First-principles data

| formula | symmetry | theory | E$_{f}$ [eV/atom] |
|---|---|---|---|
| Ba$_{2}$CrHfO$_{6}$ | I4/mmm | r2SCAN+U | -3.15 |
| Ag$_{4}$SnTe$_{5}$ | I4/m | r2SCAN+rVV10 | -0.08 |
| Ruddlesden-Popper BaGd$_{2}$Mn$_{2}$O$_{7}$ | P4$_{2}$/mnm | r2SCAN+U | -3.00 |
| tetragonal Pb2UF8 (lead uranium fluoride) | #139 | r2SCAN+U | -3.19 |
| C$_{8}$H$_{12}$FN$_{7}$O$_{3}$ | P$\bar{1}$ | r2SCAN+rVV10 | -0.44 |
| La$_{2}$Au$_{17}$ | R$\bar{3}$m | DFT-r2SCAN | -0.33 |
| RaSr$_{2}$OsO$_{6}$(O$_{2}$) | P2/m | DFT-r2SCAN | -2.07 |
| HgSnF$_{6}$ | R$\bar{3}$ | DFT-r2SCAN | -2.30 |
| Na2TiSnCl8 | P2/m | r2SCAN+rVV10 | -1.77 |
| CsVSbI$_{6}$ | P312 | r2SCAN+U+rVV10 | -0.78 |
| BaNiPuS$_{3}$ | Cmcm | DFT-r2SCAN | -1.83 |
| Hg2CrTa2S6 | C2/m | r2SCAN+rVV10 | -0.86 |
| Ag$_{3}$FeBr$_{2}$F$_{6}$ | C2 | r2SCAN+U | -1.45 |
| CsRhMo2O8 | C2/m | DFT-r2SCAN | -1.93 |
| Sr$_{4}$CoRuO$_{8}$ | Cmmm | r2SCAN+U | -2.44 |
| ZrTa$_{2}$Al | P4mm | DFT-r2SCAN | -0.18 |
| CuZnP$_{4}$O$_{12}$ | C2/c | r2SCAN+U | -2.19 |
| Dy6Co2Al | Immm | DFT-r2SCAN | -0.21 |
| Ni$_{2}$PtSi$_{4}$ | R$\bar{3}$m | DFT-r2SCAN | -0.48 |
| ZrSnSe$_{4}$ | Imm2 | r2SCAN+rVV10 | -0.95 |
| LaInSn6 | P4/mmm | DFT-r2SCAN | -0.16 |
| La$_{3}$Ag$_{3}$Ga$_{2}$ | Cmcm | DFT-r2SCAN | -0.44 |
| LaMgIrIn3 | Pmma | DFT-r2SCAN | -0.61 |
| SrIrSn$_{2}$ | P2$_{1}$/m | DFT-r2SCAN | -0.60 |